- Si dangling bond back-bonded to three Si atoms near the HfSiO4/Si(001) interface, 0.5 Å into the Si from interface 2, the lower (001) face of Si against HfSiO4, total charge 0, reaction: Si• + HCl → Si-Cl + H: LC-ωPBE (remark: one path at one site in one model; not checked against measurements) energy of the separated products relative to the separated reactants 0.60 eV
- SiH3CH3* dissociation to SiH2CH3* + H* on the (10-12) face of Si-terminated TaSi2 carrying 7.9 CH3O per nm², in-plane cell area 1.53 nm²: optB88-vdW//rev-vdW-DF2 (remark: the same calculation in rev-vdW-DF2 missed its lab check on clean surfaces' barriers; the layer has a lower arrangement that the search missed; the surface itself rearranges; counts from the reactant's rearranged layer; the top may be too high, as its layer is in a higher form than the reactant's; the search may have missed a lower arrangement of the layer; may include a further rebuilding of the surface; the barrier may be far too high, as the top wasn't joined to the reactant; any barrier to entering the layer is left out; no saddle, as the path falls straight to the products) apparent barrier along the proposed path, referenced to the gas-phase reactant 0.30 eV
- dissociation of adsorbed CCHCHCHCHC into adsorbed CCHCHCHCC and H on N-precovered Ir(111) (3.9 N atoms per nm²), in-plane cell area 1.03 nm²: rev-vdW-DF2 (remark: this method missed its lab check on clean surfaces' barriers) activation energy of the reverse reaction from the separately adsorbed products 1.15 eV, ΔEa,app (covered − clean), with gas-phase reference states 1.03 eV
- gas-phase conversion of WCl6 to WBrCl5 via protonolysis by HBr with release of HCl: PBE0-D3(BJ)//ωB97X-D3(BJ) (remark: the same calculation in ωB97M-V missed its lab check on transition metals' reaction enthalpies) ΔH of reaction at 298 K -1.1 kJ/mol
- Ta in Im-3m, Ga on Ta's site at the ⟨100⟩ edge dislocation, Burgers vector ⟨100⟩, line along ⟨011⟩, glide plane (011), one defect per 9.3 Å of line: DFT-PBEsol (remark: the same calculation in r2SCAN missed its lab check) binding energy to the dislocation (positive = attractive) 1.50 eV
- gallium nitride, sulfur substitutional on nitrogen paired with a nitrogen monovacancy, N↑ − N↓ equivalent to 0 μB at q = +2 and 1 μB at q = +1: DFT-HSE06 (remark: the pair isn't bound at some charges) configuration coordinate displacement ΔQ for the +2/+1 transition 3.14 amu^½ Å, largest atom displacement on changing charge state, +2/+1 0.22 Å
- TiN/Al0.67Sc0.33N/TiN stack in short circuit ((0001)-oriented wurtzite film, Ti-terminated (111) electrodes), 8 cation planes thick, ordered alloy with zigzag chains of the rarer cation, rock-salt TiN strained to fit the film, abrupt single-domain model, with Ta in place of the metal of the electrode's first plane at its top interface: PBEsol on r²SCAN+rVV10 geometries (remark: not checked against measurements; the electrode is strained by up to 5.6%; an electrode reconstructed) change in mean electron barrier of both interfaces on polarization reversal (Pup − P_down) -0.07 eV, energy per unit area for upward polarization relative to downward -0.76 J/m²
- a shorted capacitor of polar (Pca21) Hf0.5Zr0.5O2 (111) between Pt(111) electrodes, 6 cation planes thick, ordered alloy, fcc Pt strained to fit the film, abrupt single-domain model, polarization counted from cubic fluorite, with 1/2 O removed and 1/2 N added for each outermost cation at its top interface, polarized toward the top interface, at the interface that the polarization points toward: r²SCAN+rVV10 (remark: not checked against measurements; an electrode reconstructed) film–electrode spacing, measured from the outermost cations to the first electrode plane 2.70 Å, out-of-plane buckling of the electrode's atomic layer adjacent to the film 0.27 Å, total Bader charge in the interface-side half of the electrode slab -0.79 e/nm², ⟨q_Bader⟩ of the film's outermost N atoms -1.25 e, ⟨q_Bader⟩ of the film's outermost O atoms -1.27 e, maximum protrusion of film nitrogen beyond the film's outermost cations 1.40 Å
- zinc telluride, zinc monovacancy, N↑ − N↓ equivalent to 0 μB at q = 0 and 1 μB at q = -1: DD-r²SCAN (remark: the spin is unsure; one vibration describes it poorly; from an extrapolated curve; such values missed their lab check) S (q = 0, from the q = -1 geometry) 56
- the fourth transition state in the aqueous cleavage of the Si-O bond of Si(OH)2F-OH by water, 3 further explicit waters, in pure water, associative path; at this point: Si-O breaks: B3LYP-D4/C-PCM length of the Si–O bond to the leaving group 2.291 Å, magnitude of the imaginary vibrational frequency 135 cm-1
- Si0.5Ge0.5(100)-(2×1), with one H on each dimer atom, band of the Si-H stretch of SiH bonded to three Ge (one mode per cell) at the reacting site before the step Si-H* + Hf(NEtMe)4 → Si-Hf(NEtMe)3* + HNEtMe, 1.2 nm² cell: r²SCAN+rVV10 (remark: not checked against measurements; one random arrangement of the alloy) IR intensity per cell from the dynamic dipole normal to the surface 20 km/mol
- InF3(01-12), ligand transfer F* + AlCl2(CH3) → Cl* + AlFCl(CH3), which hands Cl to a top In atom (originally bonded to 6 F), 1.17 nm² cell: r²SCAN+rVV10 (remark: not checked against measurements) pre-reaction adsorption energy, negative for a bound state -2.46 eV